{"formula": "SrAg3S3", "sg": "R-3", "xc": "DFT (r2SCAN)", "real part of the relative permittivity at 633 nm": 3.3, "absorptive part ε2 of the complex permittivity for 633 nm light": 0.28}
{"formula": "NbSe4", "sg": "P4/mcc", "xc": "DFT (r2SCAN)", "real part of the relative permittivity at 633 nm": 12, "absorptive part ε2 of the complex permittivity for 633 nm light": 9.8}
{"formula": "orthorhombic Ba-Ag-Sn compound Ba2Ag3Sn", "sg": "Fmmm", "xc": "DFT (r2SCAN)", "real part of the relative permittivity at 633 nm": -8.3, "absorptive part ε2 of the complex permittivity for 633 nm light": 14}
{"formula": "rhombohedral ScTiAs2 (scandium titanium arsenide)", "sg": "R-3m", "xc": "DFT (r2SCAN)", "real part of the relative permittivity at 633 nm": 6.4, "absorptive part ε2 of the complex permittivity for 633 nm light": 13}
{"formula": "rhombohedral Sr-Mg-Pt compound Sr3MgPt8", "sg": "R3m", "xc": "DFT (r2SCAN)", "real part of the relative permittivity at 633 nm": -6.8, "absorptive part ε2 of the complex permittivity for 633 nm light": 19}
{"formula": "tetragonal Ca-Cu-Ga compound CaCu4Ga8", "sg": "I4/mmm", "xc": "DFT (r2SCAN)", "real part of the relative permittivity at 633 nm": -24, "absorptive part ε2 of the complex permittivity for 633 nm light": 34}
{"formula": "Mg5Au4Bi", "sg": "P4/mmm", "xc": "DFT (r2SCAN)", "real part of the relative permittivity at 633 nm": -26, "absorptive part ε2 of the complex permittivity for 633 nm light": 14}
{"formula": "hexagonal Ba-Au-In compound BaAu4In6", "sg": "P-6m2", "xc": "DFT (r2SCAN)", "real part of the relative permittivity at 633 nm": -18, "absorptive part ε2 of the complex permittivity for 633 nm light": 21}
{"formula": "rhombohedral Mg-Pt-Sn compound Mg2Pt3Sn2", "sg": "R3m", "xc": "DFT (r2SCAN)", "real part of the relative permittivity at 633 nm": -7.3, "absorptive part ε2 of the complex permittivity for 633 nm light": 13}
{"formula": "monoclinic Au1 Se1 Te1", "sg": "P2/c", "xc": "r²SCAN+rVV10", "real part of the relative permittivity at 633 nm": -7.3, "absorptive part ε2 of the complex permittivity for 633 nm light": 30}
{"formula": "Ni2Pt2Zn3", "sg": "C2/m", "xc": "DFT (r2SCAN)", "real part of the relative permittivity at 633 nm": -7.9, "absorptive part ε2 of the complex permittivity for 633 nm light": 19}
{"formula": "cubic Mo-Zn compound MoZn3", "sg": "Pm-3m", "xc": "DFT (r2SCAN)", "real part of the relative permittivity at 633 nm": 12, "absorptive part ε2 of the complex permittivity for 633 nm light": 11}
{"formula": "orthorhombic TaV5S2 (tantalum vanadium sulfide)", "sg": "Immm", "xc": "DFT (r2SCAN)", "real part of the relative permittivity at 633 nm": 6.1, "absorptive part ε2 of the complex permittivity for 633 nm light": 25}
{"formula": "hexagonal La-Ir-Ga compound LaIr3Ga2", "sg": "P6/mmm", "xc": "DFT (r2SCAN)", "real part of the relative permittivity at 633 nm": -5.0, "absorptive part ε2 of the complex permittivity for 633 nm light": 15}
{"formula": "rhombohedral HfTaC2 (hafnium tantalum carbide)", "sg": "R-3m", "xc": "DFT (r2SCAN)", "real part of the relative permittivity at 633 nm": -0.19, "absorptive part ε2 of the complex permittivity for 633 nm light": 5.1}
{"formula": "cubic VMn2As (vanadium manganese arsenide)", "sg": "Fm-3m", "xc": "DFT (r2SCAN)", "real part of the relative permittivity at 633 nm": 0.02, "absorptive part ε2 of the complex permittivity for 633 nm light": 31}
{"formula": "orthorhombic V-Rh-Ir compound VRhIr", "sg": "Cmcm", "xc": "DFT (r2SCAN)", "real part of the relative permittivity at 633 nm": 7.0, "absorptive part ε2 of the complex permittivity for 633 nm light": 47}
{"formula": "orthorhombic Mg-Ir-Pd compound Mg8IrPd2", "sg": "Immm", "xc": "DFT (r2SCAN)", "real part of the relative permittivity at 633 nm": -9.7, "absorptive part ε2 of the complex permittivity for 633 nm light": 13}
{"formula": "HfNiGa2", "sg": "I4mm", "xc": "DFT (r2SCAN)", "real part of the relative permittivity at 633 nm": 8.3, "absorptive part ε2 of the complex permittivity for 633 nm light": 23}
{"formula": "V3Ga2N", "sg": "P4132", "xc": "DFT (r2SCAN)", "real part of the relative permittivity at 633 nm": 2.2, "absorptive part ε2 of the complex permittivity for 633 nm light": 20}
{"formula": "tetragonal La-Pd-Bi compound LaPd9Bi2", "sg": "P4/mmm", "xc": "DFT (r2SCAN)", "real part of the relative permittivity at 633 nm": -0.92, "absorptive part ε2 of the complex permittivity for 633 nm light": 29}
{"formula": "BaAu5Sn2", "sg": "Immm", "xc": "DFT (r2SCAN)", "real part of the relative permittivity at 633 nm": -5.4, "absorptive part ε2 of the complex permittivity for 633 nm light": 23}
{"formula": "orthorhombic Ba-Zn compound Ba3Zn4", "sg": "Cmcm", "xc": "DFT (r2SCAN)", "real part of the relative permittivity at 633 nm": -9.2, "absorptive part ε2 of the complex permittivity for 633 nm light": 14}
{"formula": "Al", "sg": "Fm-3m", "xc": "DFT (r2SCAN)", "real part of the relative permittivity at 633 nm": -61, "absorptive part ε2 of the complex permittivity for 633 nm light": 49}